{"compound": "tetragonal ordered Ta0.875Nb0.125", "space_group": "I4/mmm", "system": "(100) slab, 4.6 Å film", "method": "vdW-DF2", "remark": "doubtful: it includes the strain energy of another functional's geometry", "surface formation energy [J m-2]": 1.99}
{"compound": "orthorhombic TaSe2 (tantalum(IV) selenide)", "space_group": "Cmce", "method": "rev-vdW-DF2", "remark": "doubtful: it includes the strain energy of another functional's geometry", "ΔE_f [eV per atom]": -0.80}